[r²SCAN+rVV10] lutetium-doped wurtzite AlN (33.3% of cation sites), Al32Lu16N48 SQS (one configuration), (0001) film strained biaxially by -1%, homogeneous +P to -P or reverse switching through the layered hexagonal structure (remark: this method missed its lab check; real films switch at far lower fields): intrinsic coercive field from the path's steepest slope (forward) = 32.1 MV/cm, intrinsic coercive field from the path's steepest slope (backward) = 32.1 MV/cm
[r²SCAN+rVV10] ZrO2:Ce (Pca2₁, Ce on 6.25% of cation sites), (111)-oriented film at -2% epitaxial strain, biaxial, one Zr30Ce2O64 special quasirandom structure, uniform switching in which polar layers become spacers and vice versa (remark: this method missed its lab check; real films switch at far lower fields): intrinsic coercive field from the path's steepest slope (forward) = 6.4 MV/cm, intrinsic coercive field from the path's steepest slope (backward) = 6.4 MV/cm
[r2SCAN meta-GGA] scandium-doped wurtzite AlN (45.8% of cation sites), stress-free, single Al26Sc22N48 special quasirandom structure, collective polarization reversal through the hexagonal-BN-like intermediate (remark: the same calculation in r2SCAN+rVV10 missed its lab check; real films switch at far lower fields): intrinsic coercive field from the path's steepest slope (forward) = 6.0 MV/cm, intrinsic coercive field from the path's steepest slope (backward) = 6.6 MV/cm
[r2SCAN meta-GGA] HfO2:Zr (Pca2₁, Zr on 50% of cation sites), fully relaxed, one Hf16Zr16O64 SQS, uniform shift-across (SA) switching path through Pbcm, O passing through the cation planes (remark: the same calculation in r2SCAN+rVV10 missed its lab check; real films switch at far lower fields): intrinsic coercive field from the path's steepest slope (forward) = 16.5 MV/cm, intrinsic coercive field from the path's steepest slope (backward) = 16.5 MV/cm
[r2SCAN meta-GGA] polar orthorhombic ZrO2 (Pca2₁) with N on 3.12% of anion sites, charge-compensated by vacancies on 1.56% of O sites, uniform P → −P switching, O through the cation planes via Pbcm, unstressed Zr32O61N2 cell (remark: the same calculation in r2SCAN+rVV10 missed its lab check; real films switch at far lower fields): intrinsic coercive field from the path's steepest slope (forward) = 16.0 MV/cm, intrinsic coercive field from the path's steepest slope (backward) = 15.1 MV/cm
[r²SCAN+rVV10] magnesium-doped wurtzite ZnO (33.3% of cation sites), Zn32Mg16O48 SQS (one configuration), (0001) film strained biaxially by +2%, homogeneous +P to -P or reverse switching through the layered hexagonal structure (remark: this method missed its lab check; real films switch at far lower fields): intrinsic coercive field from the path's steepest slope (forward) = 13.7 MV/cm, intrinsic coercive field from the path's steepest slope (backward) = 13.7 MV/cm
[r²SCAN+rVV10] polar o-Hf0.5Zr0.5O2 with 6.25% of the cations replaced by La and 1.56% of the O sites left vacant as compensation, (001) layer under equibiaxial strain of -3%, one Hf15Zr15La2O63 special quasi-random cell, domain-wall-free polarization reversal through the tetragonal phase (remark: this method missed its lab check; the tetragonal structure is distorted; real films switch at far lower fields): intrinsic coercive field from the path's steepest slope (forward) = 20.7 MV/cm, intrinsic coercive field from the path's steepest slope (backward) = 13.9 MV/cm
[r²SCAN+rVV10] Pca2_1 Hf0.5Zr0.5O2:(La,Sc) with 3.12% La and 3.12% Sc on the cation sublattice and 1.56% charge-compensating V_O on the O sublattice, 0 GPa, one Hf15Zr15LaScO63 quasirandom supercell, spatially uniform +P to −P switching, tetragonal pathway (remark: this method missed its lab check; the tetragonal structure is distorted; real films switch at far lower fields): intrinsic coercive field from the path's steepest slope (forward) = 16.1 MV/cm, intrinsic coercive field from the path's steepest slope (backward) = 10.6 MV/cm
[r2SCAN meta-GGA] polar o-ZrO2 with 3.12% of the cations replaced by Ba and 1.56% of the O sites left vacant as compensation, Zr31BaO63 SQS (one configuration), (111) film strained biaxially by -1%, collective polarization reversal, anions crossing the cation planes, Pbcm-mediated (remark: the same calculation in r2SCAN+rVV10 missed its lab check; real films switch at far lower fields): intrinsic coercive field from the path's steepest slope (forward) = 15.5 MV/cm, intrinsic coercive field from the path's steepest slope (backward) = 14.9 MV/cm
[r²SCAN+rVV10] Hf0.5Zr0.5O2:Ce (Pca2₁, Ce on 6.25% of cation sites), (001)-oriented film at -2% epitaxial strain, biaxial, one Hf15Zr15Ce2O64 special quasirandom structure, uniform switching in which polar layers become spacers and vice versa (remark: this method missed its lab check; real films switch at far lower fields): intrinsic coercive field from the path's steepest slope (forward) = 13.2 MV/cm, intrinsic coercive field from the path's steepest slope (backward) = 13.0 MV/cm
[r2SCAN meta-GGA] polar orthorhombic (Pca21) HfO2 with Sr on 3.12% of the cation sites and compensating vacancies on 1.56% of the O sites, stress-free, one quasi-random Hf31SrO63 cell, uniform polarization reversal through the tetragonal structure (remark: the same calculation in r2SCAN+rVV10 missed its lab check; real films switch at far lower fields): intrinsic coercive field from the path's steepest slope (forward) = 15.6 MV/cm, intrinsic coercive field from the path's steepest slope (backward) = 11.4 MV/cm
[r²SCAN+rVV10] boron-doped wurtzite AlN (12.5% of cation sites), stress-free, single Al42B6N48 special quasirandom structure, collective polarization reversal through the hexagonal-BN-like intermediate (remark: this method missed its lab check; real films switch at far lower fields): intrinsic coercive field from the path's steepest slope (forward) = 33.2 MV/cm, intrinsic coercive field from the path's steepest slope (backward) = 33.3 MV/cm